{"compound": "siloxane-bridged (0001) surface of α-quartz SiO2, initially bare, after substitution of 2 Cl for each of 1.4 O atoms per nm²", "system": "lateral cell area of 1.44 nm²", "method": "r2SCAN+rVV10", "remark": "a rebuilt layer, which a real surface needn't reach", "mean QTAIM (Bader) atomic charge of added Cl bonded to 1 Si [e]": -0.78, "average Cl-Si distance for added Cl with 1 bonded Si neighbors [angstrom]": 2.010}
{"compound": "amorphous InGaZnO4 of low density (4.75 g/cm³)", "system": "In atom (neighbours O at 2.03, 2.08, 2.10 and 2.44 Å; H at 1.78 Å; nearest metal Zn at 2.90 Å; 1.78 Å from the defect) at an O vacancy holding one H (charge +1; as H on metal; the missing O was bonded to 1 In, 1 Ga and 1 Zn; nearest metals Zn at 1.8 Å, Ga at 2.2 Å, In at 2.2 Å, Ga at 3.2 Å and Zn at 3.7 Å)", "method": "LAK on r2SCAN geometries", "remark": "such values missed their lab check, which had only other elements; a learned potential made the glass", "¹¹⁵In NQCC (C_Q) [MHz]": -231, "electric field gradient asymmetry parameter": 0.52}
{"compound": "dimerized Si(100)-(2×1) with one terminal Si-H bond per dimer atom", "system": "etch step F2(g) → F (on a further Si and a further Si) + F (on a further Si), with the surface's Si-Si and Si-Si parted (the first reaction of F2 near the Si-O back bond of (*O)2(*SiH)SiH; O inserted in two of its back bonds), periodic slab with a lateral area of 1.18 nm²", "method": "r2SCAN+rVV10", "ΔZPE_rxn (separated reactants → product) [eV]": 0.05}
{"compound": "dissociation of adsorbed CHCHCHCHCH into adsorbed CHCHCHCHC and H on Ru(0001)", "method": "harmonic transition-state theory on r2SCAN+rVV10//rev-vdW-DF2", "remark": "the same calculation in rev-vdW-DF2 missed its lab check on barriers", "log10 of the forward rate coefficient in s⁻¹ at 200 °C": 12.4, "log10 of the forward rate coefficient in s⁻¹ at 300 °C": 12.5, "log10 of the forward rate coefficient in s⁻¹ at 400 °C": 12.7, "common logarithm of the rate constant of the back reaction in s⁻¹ per site, at 300 °C and unit coverages": 7.4}
{"compound": "non-crystalline HfO2 carrying 6.7 OH per nm² of surface", "system": "Cl atom (bonded to Zr) of intact adsorbed ZrCl4, areal coverage of 0.84 per square nanometer", "method": "r2SCAN ΔSCF on r2SCAN+rVV10 geometries", "remark": "its lab check passed, but had no case like this; one small patch, and a learned potential made the glass; a bond of the surface opens", "Cl 2p3/2 core ionization energy (relative to the vacuum level of the surface with no adsorbate, calibrated using one experimental peak) [eV]": 202.94}